crystal	symmetry	system	theory	remark	result
wurtzite InSb	-	+2.25% [11-20]/[0001] shear strain	BLYP	-	ΔE vs. the undeformed cell 0.876 meV atom⁻¹; shearing stress 0.310 GPa
Co₃Fe₂Mn₅	P4/mmm	(100) in-plane biaxial strain of -2%	MEAM (force field)	-	ΔE vs. the undeformed cell 1.589 meV atom⁻¹; avg. in-plane stress (+ = tension) -0.740 GPa
corundum-type Mg4Ta2O9	P-3c1	-0.75% biaxial strain in the (0001) plane	r²SCAN	-	ΔE vs. the undeformed cell 1.578 meV atom⁻¹; avg. in-plane stress (+ = tension) -2.862 GPa
Lu₆N₂O₃	C2/m	(100) in-plane biaxial strain of +0.75%	PET-MAD-S 1.6 (machine-learned potential)	-	ΔE vs. the undeformed cell 1.585 meV atom⁻¹; avg. in-plane stress (+ = tension) 2.267 GPa
Pt₂PuSi₂	P4/nmm	biaxially strained by +1.5% in the (001) plane, cell otherwise fixed	PET-OMat-S (machine-learned potential)	not the ground state	ΔE vs. the undeformed cell 7.342 meV atom⁻¹; avg. in-plane stress (+ = tension) 4.291 GPa
AsF₆LiRb₂	Fm-3m	uniaxial [001] strain of -1.2%	r2SCAN+D3(BJ)	-	ΔE vs. the undeformed cell 0.609 meV atom⁻¹; uniaxial stress (+ tensile, − compressive) -0.648 GPa
C₅Si₂TiV₂	P3m1	biaxially strained by +1% in the (0001) plane, cell otherwise fixed	PET-MAD-S 1.6 (machine-learned potential)	-	ΔE vs. the undeformed cell 3.303 meV atom⁻¹; avg. in-plane stress (+ = tension) 4.552 GPa
wolframite-type MgO₄W	P2/c	uniaxial [010] strain of -1.5%	PBEsol	-	ΔE vs. the undeformed cell 1.475 meV atom⁻¹; uniaxial stress (+ tensile, − compressive) -2.522 GPa
AgBC₄N₄	P-43m	uniaxial [001] strain of -1.6%	r²SCAN	-	ΔE vs. the undeformed cell 0.064 meV atom⁻¹; uniaxial stress (+ tensile, − compressive) -0.047 GPa
Zn2PN3	Cmc21	+2% biaxial strain in the (001) plane	PBEsol	-	ΔE vs. the undeformed cell 8.945 meV atom⁻¹; avg. in-plane stress (+ = tension) 7.264 GPa
Pt2PdFe9	P4/mmm	-0.5% uniaxial strain along [001]	PET-OMat-S (machine-learned potential)	-	ΔE vs. the undeformed cell 0.003 meV atom⁻¹; uniaxial stress (+ tensile, − compressive) -0.047 GPa
HfN	P-62m	(0001) in-plane biaxial strain of +3%	r²SCAN	-	ΔE vs. the undeformed cell 34.44 meV atom⁻¹; avg. in-plane stress (+ = tension) 14.05 GPa
HfPdSi	Pnma	(001) in-plane biaxial strain of -3%	PBEsol	-	ΔE vs. the undeformed cell 31.95 meV atom⁻¹; avg. in-plane stress (+ = tension) -11.14 GPa
FeLiNbSn	F-43m	(001) in-plane biaxial strain of -0.5%	r²SCAN	-	ΔE vs. the undeformed cell 0.750 meV atom⁻¹; avg. in-plane stress (+ = tension) -1.476 GPa
Al₂LuPt₂	P4/nmm	uniaxial [110] strain of +1%	PET-OMat-S (machine-learned potential)	-	ΔE vs. the undeformed cell 0.668 meV atom⁻¹; uniaxial stress (+ tensile, − compressive) 1.172 GPa
TaMo15	Pm-3m	+1.5% biaxial strain in the (001) plane, other dimensions held	r²SCAN	doubtful	ΔE vs. the undeformed cell 14.20 meV atom⁻¹
Hg₆Mg₂Sr	Immm	biaxially strained by +3.6% in the (001) plane, cell otherwise fixed	HSE06	doubtful	ΔE vs. the undeformed cell 14.74 meV atom⁻¹
FeO₄Sb	I4₁md	(001) in-plane biaxial strain of +1.2%	r²SCAN	-	ΔE vs. the undeformed cell 3.245 meV atom⁻¹; avg. in-plane stress (+ = tension) 3.847 GPa
cubic perovskite F₃NiTl	-	biaxially strained by +2% in the (110) plane, cell otherwise fixed	HSE06	-	ΔE vs. the undeformed cell 6.172 meV atom⁻¹; avg. in-plane stress (+ = tension) 3.367 GPa
rhombohedral double perovskite Ba₂BiO₆Ta	-	+3.6% [1-100]/[0001] shear strain	PBEsol	-	ΔE vs. the undeformed cell 1.857 meV atom⁻¹; shearing stress 1.528 GPa
Ba₂GeSnZn₂	P-6m2	uniaxial [0001] strain of +3%	r²SCAN	doubtful	ΔE vs. the undeformed cell 4.137 meV atom⁻¹
O₆Ru₂Sr	P-31m	(11-20) in-plane biaxial strain of +1.5%	r²SCAN	-	ΔE vs. the undeformed cell 2.009 meV atom⁻¹; avg. in-plane stress (+ = tension) 1.776 GPa
Ag₂CoSc₃	Cmmm	(001) in-plane biaxial strain of +2.4%	PET-OMat-S (machine-learned potential)	-	ΔE vs. the undeformed cell 5.376 meV atom⁻¹; avg. in-plane stress (+ = tension) 1.856 GPa
rock-salt CNb	Fm-3m	+2.25% [110]/[001] shear strain	r²SCAN	-	ΔE vs. the undeformed cell 3.090 meV atom⁻¹; shearing stress 4.027 GPa
Ti3MoAl2	P-3m1	-0.75% uniaxial strain along [0001]	EAM (force field)	-	ΔE vs. the undeformed cell 0.494 meV atom⁻¹; uniaxial stress (+ tensile, − compressive) -1.179 GPa
orthorhombic CuLa₂O₄	-	(001) in-plane biaxial strain of +1%	PET-OMAD-S (machine-learned potential)	doubtful: it relaxed to a cell whose proportions differ from the given one's by over 8%	ΔE vs. the undeformed cell 2.394 meV atom⁻¹; avg. in-plane stress (+ = tension) 1.580 GPa
Fe5Al3	Cmmm	-1.5% uniaxial strain along [001]	MEAM (force field)	-	ΔE vs. the undeformed cell 1.500 meV atom⁻¹; uniaxial stress (+ tensile, − compressive) -2.580 GPa
Br₆C₆	P2₁/c	biaxially strained by +1.5% in the (100) plane, cell otherwise fixed	CHGNet 0.3.0+D3(BJ) (machine-learned potential)	doubtful: it relaxed to a cell whose proportions differ from the given one's by over 8%	ΔE vs. the undeformed cell 0.474 meV atom⁻¹; avg. in-plane stress (+ = tension) 0.221 GPa
Co₂Cr	Cmcm	(001) in-plane biaxial strain of +2%	MEAM (force field)	-	ΔE vs. the undeformed cell 7.818 meV atom⁻¹; avg. in-plane stress (+ = tension) 6.015 GPa
M'-type O₄TaY	-	+2.4% [100]/[010] shear strain	BEEF-vdW	-	ΔE vs. the undeformed cell 1.418 meV atom⁻¹; shearing stress 1.483 GPa
Co3Cu3Sn2	Pmmm	+2% uniaxial strain along [010], other dimensions held	MACE-MPA-0 (machine-learned potential)	-	ΔE vs. the undeformed cell 2.749 meV atom⁻¹; uniaxial stress (+ tensile, − compressive) 3.171 GPa
Mo₂NiW₂	P1	(001) in-plane biaxial strain of +0.75%	PET-OMat-S (machine-learned potential)	-	ΔE vs. the undeformed cell 1.184 meV atom⁻¹; avg. in-plane stress (+ = tension) 1.628 GPa